First-principles data

Crystal & System & Theory & Remark & Result \\
\hline
H-covered Si(001)-2×1 & reaction SnCl2(g) + H* → SnHCl2* (insertion in a surface bond) at a surface Ge atom next to Ge, 2.36 nm² cell & HSE06-D3(BJ)//r2SCAN+rVV10 with a CCSD(T) cluster correction & not checked against measurements & energy barrier relative to the adsorbed reactants 1.52 eV; TS energy relative to isolated reactants 0.83 eV; E$_{a}$ (reverse) 1.53 eV; overall reaction barrier, taken as the largest uphill energy difference from any earlier to any later state 1.52 eV \\
Cu2O(100) with 5.6 bridging OH per nm² (a model of copper's native oxide), carrying the product of O-H* + MoCl5 → O-MoCl4* + HCl & reaction MoCl4* + H2 → MoHCl3* + HCl, 1.43 nm² cell & HSE06-D3(BJ)//r2SCAN+rVV10 & not checked against measurements; a lower path may exist; its electronic state is in doubt & activation energy from the adsorbed state 1.19 eV; E$_{TS}$ relative to the separated reactants 1.09 eV \\
hydroxylated α-cristobalite SiO$_{2}$(101) (single silanols, 4.9 OH/nm²) & reaction O-SiH2(NEt2)* + H → O-SiH2(NEtCHMe)* + H2 (hydrogen abstraction by a radical; following O-H* + SiH2(NEt2)2 → O-SiH2(NEt2)* + HNEt2; the grafted Si is bonded to one O of the surface), 1.63 nm² cell & RPBE//r2SCAN+rVV10 & not checked against measurements & energy barrier relative to the adsorbed reactants -0.01 eV; TS energy relative to isolated reactants 0.08 eV; reverse activation energy relative to the adsorbed products 0.66 eV; maximum rise in energy from any state to a later one on the full reaction and desorption profile 0.10 eV \\
bare Ru(0001) & reaction C5HF6O2* + H2 → Hhfac + H* at a full inhibitor layer of hexafluoroacetylacetone (enol) (bound by Hhfac → C5HO2F6* + ½ H2; 2.5 per nm²), 1.57 nm² cell & RPBE//r2SCAN+rVV10 & r2SCAN+rVV10 missed its lab check on layers' densities and losses; the adsorbed molecule has a nearly broken bond & activation energy from the adsorbed state 0.70 eV \\
otherwise Cl-terminated Si(001)-(2×1) & reaction SiHCl3(g) → SiCl3* + H* (dissociative adsorption) at the two atoms of one dimer (bare Si and bare Si), 2.36 nm² cell & HSE06-D3(BJ)//r2SCAN+rVV10 & r2SCAN+rVV10 missed its lab check on barriers & energy barrier relative to the adsorbed reactants 0.69 eV; TS energy relative to isolated reactants -0.08 eV; E$_{a}$ (reverse) 2.29 eV; overall reaction barrier, taken as the largest uphill energy difference from any earlier to any later state 0.69 eV \\
a-HfO$_{2}$ with a surface OH coverage of 6.7 per nm² & reaction O-H* + MoO2Cl2 → O-MoOCl2(OH)*, 1.19 nm² cell & r2SCAN+rVV10 & this method missed its lab check on barriers; a higher saddle may lie on the way; one patch of a glass that a learned potential made & activation energy from the adsorbed state 0.50 eV; E$_{TS}$ relative to the separated reactants -1.43 eV \\
α-AlF3(01-12) with one added AlF3 unit & ligand transfer F* + SiCl4 → Cl* + SiFCl3, which hands Cl to the added Al atom (originally bonded to 5 F), 1.92 nm² cell & RPBE//r2SCAN+rVV10 & r2SCAN+rVV10 missed its lab check on barriers; a higher saddle may lie on the way; the barrier may be largely the molecule's release from another site & activation barrier relative to the adsorbed state 1.33 eV; transition state energy with respect to the separated reactants 1.78 eV; reverse activation energy from the adsorbed products 1.44 eV \\
bare C54-TiSi2(001) & reaction Ru(tmm)(CO)3 → Ru(CO)3* + tmm* (Ru(tmm)(CO)3 = tricarbonyl(trimethylenemethane)ruthenium), 1.57 nm² cell & RPBE//r2SCAN+rVV10 & r2SCAN+rVV10 missed its lab check on barriers; from a constrained structure, not a true saddle; the slab has a lower form & activation energy from the adsorbed state 0.24 eV; E$_{TS}$ relative to the separated reactants -0.32 eV \\
clean GaAs (110) & reaction Mg(C5H5)2(g) → MgC5H5* + C5H5* (dissociative adsorption; MgC5H5 goes to the As atom and C5H5 to the Ga atom) at two bonded surface atoms (bare Ga and bare As), 1.35 nm² cell & ωB97M-V//r2SCAN+rVV10 & r2SCAN+rVV10 missed its lab check on barriers; the saddle covers only part of the step & activation barrier relative to the adsorbed state 0.64 eV; E$_{TS}$ relative to separated reactants -0.25 eV; energy barrier of the reverse step 0.52 eV; energetic span of the reaction path (largest rise from any state to a later one) 0.64 eV \\
TiN(111), with a full layer of O in the places of the next N, and H on one O in three, carrying the product of O-H* + RuO4 → O* and (RuO4·H)* & reaction RuO3(OH)* + H2 → RuHO2(OH)2*, 0.93 nm² cell & rev-vdW-DF2//r2SCAN+rVV10 & not checked against measurements; a structure isn't fully relaxed; includes a rearrangement of the surface; the adsorbed molecule has a nearly broken bond; the reference surface relaxed to a lower form & activation energy from the adsorbed state 1.14 eV \\
clean (0001) facet of Co & reaction Hacac → C5H7O2* + H* (by C-H scission; Hacac = acetylacetone (enol)), 0.84 nm² cell & RPBE//r2SCAN+rVV10 & r2SCAN+rVV10 missed its lab check on barriers & activation energy from the adsorbed state 0.55 eV; E$_{TS}$ relative to the separated reactants 1.37 eV \\
amorphous Si3N4 with 4.3 NH2 and 4.3 NH per nm² & reaction N-H* + AlCl3 → N-AlCl2* + HCl, 1.16 nm² cell & ωB97M-V//r2SCAN+rVV10 & r2SCAN+rVV10 missed its lab check on barriers; its edge-sharing tetrahedra may be unusually reactive; one patch of a glass that a learned potential made; the slab has a lower form & activation energy from the adsorbed state 1.11 eV; E$_{TS}$ relative to the separated reactants -1.45 eV \\
unpassivated Mo(110) surface & reaction SiH2Cl* → SiH2* + Cl* (further dissociation; following SiH2Cl2 → SiH2Cl* + Cl*; the grafted Si is bonded to three Mo of the surface), 1.12 nm² cell & rev-vdW-DF2//r2SCAN+rVV10 & not checked against measurements & ΔE‡ 0.15 eV; energy barrier of the reverse step 0.66 eV \\
amorphous TiO2 with 4.1 OH per nm² & reaction O-H* + hexyne → O-(hexyne·H)* (hexyne = 3-hexyne), 1.46 nm² cell & ωB97M-V//r2SCAN+rVV10 & r2SCAN+rVV10 missed its lab check on barriers; one patch of a glass that a learned potential made; the saddle may be that of another motion & activation energy from the adsorbed state 1.25 eV; E$_{TS}$ relative to the separated reactants 0.28 eV \\
hydroxylated α-Al2O3(0001), with 15.3 bridging OH per nm² & reaction O-H* + O-MoCl4* → (O)2MoCl3* + HCl (later ligand exchange; following O-H* + MoCl5 → O-MoCl4* + HCl; the grafted Mo is bonded to one O of the surface), 1.37 nm² cell & r2SCAN+rVV10 & this method missed its lab check on barriers & ΔE‡ 0.89 eV \\
AlN(0001) with 3/4 ML NH$_{2}$ and 1/4 ML NH$_{3}$ on the top-layer Al atoms & reaction NH2* + EtOH → OEt* + NH3 (EtOH = ethanol), 1.00 nm² cell & r2SCAN+rVV10 & this method missed its lab check on barriers; an unconfirmed saddle; the polar slab has an unscreened field & activation energy from the adsorbed state 2.75 eV; E$_{TS}$ relative to the separated reactants 2.27 eV \\
TaC(100) at zero adsorbate coverage & etch step HCl(g) → Cl (on 1 Ta) + H (on 1 C) (HCl breaking its H-Cl bond), 1.29 nm² cell & r2SCAN+rVV10 & not checked against measurements; no saddle was found & activation barrier from the start of the path 0.00 eV \\
a-Ta$_{2}$O$_{5}$ with a surface OH coverage of 4.7 per nm² & reaction O-H* + MoO2Cl2 → O-MoO2Cl* + HCl, 1.27 nm² cell & optB88-vdW//r2SCAN+rVV10 & r2SCAN+rVV10 missed its lab check on barriers; a higher saddle may lie on the way; a lower path may exist; a proton moves first, over the path's highest saddle; includes a surface proton's move; one patch of a glass that a learned potential made; other bonds change too; the slab has a lower form & activation energy from the adsorbed state 0.41 eV \\
surface-fluorinated wurtzite ZnO(10$\bar{1}$0), θ(F) = 11.9 nm⁻² & ligand transfer F* + HBr → Br* + HF, which hands Br to a top Zn atom (originally bonded to 4 F and 1 O), 1.34 nm² cell & rev-vdW-DF2//r2SCAN+rVV10 & r2SCAN+rVV10 missed its lab check on barriers; a higher saddle may lie on the way; the saddle covers only a later part of the step; the surface is metastable, as it has a lower form & activation barrier relative to the adsorbed state 0.14 eV; transition state energy with respect to the separated reactants -0.14 eV; effective activation energy E$_{a}$,eff (largest uphill climb from any state to a later one, desorption included) 0.15 eV \\
amorphous MoO$_{3}$ surface bearing 4.1 OH groups per square nanometer, a model of the native oxide on Mo metal & reaction O-H* + MoOF4 → O-MoF4(OH)*, 1.46 nm² cell & rev-vdW-DF2//r2SCAN+rVV10 & r2SCAN+rVV10 missed its lab check on barriers; from a constrained structure, not a true saddle; one patch of a glass that a learned potential made & activation energy from the adsorbed state 0.88 eV; E$_{TS}$ relative to the separated reactants 0.04 eV \\
amorphous Si2N2O with 1.7 NH2, 3.4 OH and 3.4 NH per nm² & reaction N-H* + SiCl4 → N-SiCl3* + HCl, 1.18 nm² cell & rev-vdW-DF2//r2SCAN+rVV10 & r2SCAN+rVV10 missed its lab check on barriers; its edge-sharing tetrahedra may be unusually reactive; one patch of a glass that a learned potential made; the slab has a lower form & activation energy from the adsorbed state 0.49 eV; E$_{TS}$ relative to the separated reactants 0.11 eV \\
4H-SiC(0001) with single-bilayer steps and hydrogen passivation everywhere but the reaction site & reaction NH2* → NH* + H* (decomposition of an adsorbed fragment; the group's H moves to a surface C atom that is two bonds from its site) at two neighbouring atoms of a step's edge (C-NH2 and bare C), 2.62 nm² cell & HSE06-D3(BJ)//r2SCAN+rVV10 & r2SCAN+rVV10 missed its lab check on barriers; the reference surface relaxed to a lower form & ΔE‡ 1.30 eV; energy barrier of the reverse step 1.63 eV \\
amorphous Zn$_{2}$SiO$_{4}$ network & reaction Si-O + HF → Si-F + H-O of one molecule with one Si-O bond, at one 1.65 Å bond picked as typical, with the attacked Si bonded to 4 O, and the leaving O to 1 Si and 2 Zn at angles of 117° and 134° to the bond & r2SCAN on r2SCAN+rVV10 geometries & barely checked against measurements; a learned potential made the glass; other bonds change too; probably about 0.2 eV too low, to judge by coupled cluster on molecules; the search is unsure in glasses with a metal; the highest of 3 saddles; includes the molecule's move from another atom, where it may react more easily & activation energy relative to the molecule's lowest-energy state next to the bond 1.01 eV \\
clean (111) facet of Cu & reaction H2 → H* + H*, 0.88 nm² cell & rev-vdW-DF2//r2SCAN+rVV10 & r2SCAN+rVV10 missed its lab check on barriers & activation energy from the adsorbed state 0.57 eV; E$_{TS}$ relative to the separated reactants 0.53 eV \\
2×1 reconstruction of the clean Si(001) surface & reaction Si2H6(g) → Si2H5* + H* (dissociative adsorption; Si2H5 goes to the Sb atom and H to the Si atom) at the two atoms of one dimer (bare Si and bare Sb), 2.36 nm² cell & rev-vdW-DF2//r2SCAN+rVV10 & r2SCAN+rVV10 missed its lab check on barriers; the saddle covers only part of the step & activation barrier relative to the adsorbed state 0.31 eV; E$_{TS}$ relative to separated reactants -0.29 eV \\
otherwise hydrogen-covered GaN(0001) surface & reaction CH3* + H* → CH2* + H2(g) (elimination from an adsorbed fragment; the group's H leaves with the other site's H) at two neighbouring top atoms (Ga-CH3 and Ga-H), H on three top atoms in four, 1.05 nm² cell & rev-vdW-DF2//r2SCAN+rVV10 & not checked against measurements & ΔE‡ 2.32 eV; reverse activation energy from the adsorbed products 0.63 eV \\
clean GaAs(110) & reaction Be (adatom) + Ga (top layer) → Be (top layer) + Ga (adatom) (an adatom's exchange into the top layer), 1.35 nm² cell & ωB97M-V//r2SCAN+rVV10 & not checked against measurements & ΔE‡ 0.39 eV; energy barrier of the reverse step 1.27 eV \\
clean AlAs(110) & reaction SiH4(g) → SiH3* + H* (dissociative adsorption; SiH3 goes to the As atom and H to the Al atom) at two bonded surface atoms (bare Al and bare As), 1.36 nm² cell & RPBE//r2SCAN+rVV10 & r2SCAN+rVV10 missed its lab check on barriers & energy barrier relative to the adsorbed reactants 0.87 eV; TS energy relative to isolated reactants 0.91 eV; E$_{a}$ (reverse) 1.01 eV; overall reaction barrier, taken as the largest uphill energy difference from any earlier to any later state 0.91 eV \\
clean GaN (11$\bar{2}$0) & reaction Si (adatom) + Ga (top layer) → Si (top layer) + Ga (adatom) (an adatom's exchange into the top layer), 1.14 nm² cell & rev-vdW-DF2//r2SCAN+rVV10 & not checked against measurements; its electronic state is in doubt & ΔE‡ 0.88 eV; energy barrier of the reverse step 3.00 eV \\
clean (111) facet of Pt & reaction HfCpCl3 → HfCl3* + C5H5* (HfCpCl3 = trichloro(cyclopentadienyl)hafnium), 1.07 nm² cell & rev-vdW-DF2//r2SCAN+rVV10 & r2SCAN+rVV10 missed its lab check on barriers; a lower path may exist; its electronic state is in doubt; the saddle covers only part of the step & activation energy from the adsorbed state 0.67 eV; E$_{TS}$ relative to the separated reactants -0.81 eV \\